With r2SCAN meta-GGA, we obtain for a Si vacancy near the SiO2/4H-SiC(1-100) interface (on the 4H-SiC side, 2.8 Å from interface 1, site with 4 C nearest neighbors) (remark: one site in one model; the defect moves or rebonds away from this site; the same calculation in HSE06 missed its lab check) an Et − Ev (+2/+1), 4H-SiC of 0.78 eV and an Et − Ev (+1/-1), 4H-SiC of 1.37 eV.